With PET-OMat-S (machine-learned potential), we obtain for Pb2Ge5Si5 [P3m1] a formation energy of 0.20 eV/atom.
With SevenNet-0 (machine-learned potential), we obtain for AgAuO [P4/mmm] a formation energy of 0.18 eV/atom.
With rev-vdW-DF2, we obtain for WTiSe4 [P-6m2] a formation energy of -0.77 eV/atom.
With DFT-PBEsol, we obtain for Pb2CGe [P3m1] a formation energy of 1.07 eV/atom.
With DFT-PBE, we obtain for InAlNAs [P3m1] a formation energy of -0.25 eV/atom.
Calculations on In2GaPAs2 [Cm] with r²SCAN+D4 yield a formation energy of -0.39 eV/atom.
Calculations on TaW2ReSe8 [Pmm2] with PBE+D3(BJ) yield a formation energy of -0.52 eV/atom.
Calculations on RuCo4Si10 [C2/m] with PET-OMat-S (machine-learned potential) yield a formation energy of -0.41 eV/atom.
Calculations on ScInO3 [I4/mcm] with DFT-r2SCAN (remark: doubtful: it includes the strain energy of another functional's geometry) yield a formation energy of -2.24 eV/atom.
Calculations on K2AgMnF6 [Fm-3m] with PBE+U yield a formation energy of -2.62 eV/atom.
With DFT-r2SCAN, we obtain for Tl2Pb2CrO6 [I4/mmm] (remark: doubtful: it includes the strain energy of another functional's geometry) a formation energy of -1.14 eV/atom.
With DFT-PBE, we obtain for PtIrAl [P3m1] a formation energy of -0.53 eV/atom.
Calculations on RuCoTiSi6 [I4mm] with AM05 (remark: doubtful: it includes the strain energy of another functional's geometry) yield a formation energy of -0.45 eV/atom.
Calculations on YSc4N5 [Immm] with DFT-PBE yield a formation energy of -1.85 eV/atom.
With DFT-r2SCAN, we obtain for Fe5Pd2PtNi2 [P4mm] a formation energy of -0.13 eV/atom.
With rSCAN, we obtain for a two-dimensional crystal of SnTiS2Se2 (remark: doubtful: it includes the strain energy of another functional's geometry) a formation energy of -0.86 eV/atom.